Calculated properties

r2SCAN gives Cu (fcc) sigma-9 (221)[1-10] symmetric tilt boundary containing Ni (solute at the Cu site with the most free volume, 1 atom per 0.77 nm²) (remark: this method missed its lab check) a segregation energy from a substitutional site in bulk Cu (negative if bound) of 0.09 eV.